| Formula | Symmetry | Theory | Result | measured |
|---|---|---|---|---|
| NaBiO2 | C2/c | r2SCAN+rVV10 | mass density 7.25 g/cc; energy relative to competing phases -34 meV per atom; cohesive energy 3.87 eV/atom | - |
| rhombohedral SbSc5Te4 | No. 166 | r2SCAN+rVV10 | mass density 5.62 g/cc; energy relative to competing phases -2 meV per atom; cohesive energy 4.72 eV/atom; DOS at EF 0.60 per eV per atom | - |
| tetragonal CuIn8La2 | No. 123 | r2SCAN | mass density 7.48 g/cc; energy relative to competing phases 17 meV per atom; cohesive energy 3.25 eV/atom; DOS at EF 0.41 per eV per atom | - |
| monoclinic GeN2Sc3 | No. 12 | r2SCAN | mass density 4.29 g/cc; energy relative to competing phases 273 meV per atom; cohesive energy 5.74 eV/atom; DOS at EF 0.31 per eV per atom | - |
| BaPb2Bi2 | R-3m | r2SCAN+rVV10 | mass density 8.52 g/cc; energy relative to competing phases -1 meV per atom; cohesive energy 3.20 eV/atom; DOS at EF 0.04 per eV per atom | - |
| tetragonal BaCaMg | No. 139 | r2SCAN | mass density 2.46 g/cc; cohesive energy 1.94 eV/atom; DOS at EF 0.94 per eV per atom | - |
| A15 BiNb3 | - | r2SCAN+rVV10 | mass density 10.65 g/cc; energy relative to competing phases -30 meV per atom; cohesive energy 5.79 eV/atom; DOS at EF 0.31 per eV per atom | - |
| monoclinic OTi4 | No. 13 | r2SCAN | mass density 4.81 g/cc; energy relative to competing phases 19 meV per atom; cohesive energy 5.53 eV/atom; DOS at EF 0.67 per eV per atom | - |
| rhombohedral C4Ti3V | No. 166 | r2SCAN | mass density 5.14 g/cc; energy relative to competing phases 12 meV per atom; cohesive energy 7.02 eV/atom; DOS at EF 0.29 per eV per atom | - |
| rhombohedral La4N2O | No. 166 | PBEsol | mass density 6.95 g/cc; energy relative to competing phases 12 meV per atom; DOS at EF 0.67 per eV per atom | - |
| tetragonal In2PSb | No. 115 | r2SCAN+rVV10 | mass density 5.33 g/cc; energy relative to competing phases 43 meV per atom; cohesive energy 3.14 eV/atom | - |
| orthorhombic As3In5S3 | No. 25 | r2SCAN | mass density 4.72 g/cc; energy relative to competing phases 43 meV per atom; cohesive energy 3.20 eV/atom | - |
| triclinic MnO4Ta | No. 2 | r2SCAN+U | mass density 7.51 g/cc; energy relative to competing phases -4 meV per atom | - |
| rhombohedral SSc5Se4 | No. 166 | r2SCAN | mass density 4.81 g/cc; energy relative to competing phases 19 meV per atom; cohesive energy 5.21 eV/atom; DOS at EF 0.62 per eV per atom | - |
| rhombohedral Rh3Ti4 | No. 148 | r2SCAN | mass density 8.01 g/cc; energy relative to competing phases 37 meV per atom; cohesive energy 5.72 eV/atom; DOS at EF 0.90 per eV per atom | - |
| NbSbO4 | Pbcn | r2SCAN+rVV10 | mass density 5.61 g/cc; energy relative to competing phases 133 meV per atom; cohesive energy 5.71 eV/atom | NbSbO4 (stibiocolumbite, Pna21): density 5.68 g/cm³ |
| monoclinic BeK2O2 | No. 14 | r2SCAN | mass density 2.50 g/cc; energy relative to competing phases -1 meV per atom; cohesive energy 4.24 eV/atom | - |
| orthorhombic GaGeHf | No. 63 | r2SCAN | mass density 10.05 g/cc; energy relative to competing phases 19 meV per atom; DOS at EF 0.36 per eV per atom | - |
| hexagonal In3MgSc5 | No. 193 | PBEsol | mass density 4.96 g/cc; energy relative to competing phases -17 meV per atom; DOS at EF 0.99 per eV per atom | - |
| Ga4GeSb2Se | I-42m | r2SCAN | mass density 5.31 g/cc; energy relative to competing phases 27 meV per atom; cohesive energy 3.12 eV/atom | - |
| orthorhombic Cs2Se3 | No. 36 | r2SCAN+rVV10 | mass density 4.51 g/cc; energy relative to competing phases -35 meV per atom; cohesive energy 2.95 eV/atom | - |
| tetragonal Bi8Cu3La4 | No. 115 | r2SCAN | mass density 9.43 g/cc; energy relative to competing phases 19 meV per atom; cohesive energy 3.73 eV/atom; DOS at EF 0.37 per eV per atom | - |
| VMo7 | P4/mmm | r2SCAN | mass density 9.78 g/cc; energy relative to competing phases 1 meV per atom; cohesive energy 5.55 eV/atom; DOS at EF 0.48 per eV per atom | - |
| Lu4MgGe4 | Pnma | r2SCAN | mass density 8.90 g/cc; energy relative to competing phases -3 meV per atom; cohesive energy 4.67 eV/atom; DOS at EF 0.46 per eV per atom | - |
| tetragonal AsCuZr4 | No. 97 | r2SCAN | mass density 7.16 g/cc; energy relative to competing phases 0 meV per atom; cohesive energy 5.53 eV/atom; DOS at EF 0.93 per eV per atom | - |
| triclinic Ag2CdSe2SnTe2 | No. 1 | r2SCAN+rVV10 | mass density 5.89 g/cc; energy relative to competing phases 37 meV per atom; cohesive energy 3.00 eV/atom | - |
| monoclinic As4Ni4Zr3 | No. 6 | r2SCAN | mass density 7.57 g/cc; energy relative to competing phases 40 meV per atom; cohesive energy 5.13 eV/atom; DOS at EF 0.20 per eV per atom | - |
| tetragonal Cu6Fe2Ge3S12Zn | No. 82 | r2SCAN | mass density 4.36 g/cc; energy relative to competing phases 3 meV per atom; cohesive energy 3.88 eV/atom | - |
| orthorhombic CuFeO6Pb2Sr2 | No. 30 | r2SCAN+U | mass density 7.16 g/cc; energy relative to competing phases 2 meV per atom | - |
| W6Fe7 | R-3m | r2SCAN | mass density 14.42 g/cc; energy relative to competing phases 129 meV per atom; cohesive energy 6.06 eV/atom; DOS at EF 0.90 per eV per atom | - |
| orthorhombic CaO3Ti | - | r2SCAN | mass density 4.06 g/cc; energy relative to competing phases -32 meV per atom; cohesive energy 6.50 eV/atom | density 4.044 g/cm³ (perovskite, at STP) |
| monoclinic Cu3O4Ti | No. 10 | r2SCAN+U | mass density 5.45 g/cc; energy relative to competing phases 40 meV per atom | - |